1. monoclinic KYBeF₆ (space group P2₁/m): r²SCAN C46 -5.1 GPa
2. Li2CdFeF6 (space group P1): r2SCAN+U electron mass 13° off the c-axis 0.57 m_e, effective mass m_n* for electrons 24° away from the a axis 0.58 m_e, m_e* at 13° from the (010) plane normal 0.59 m_e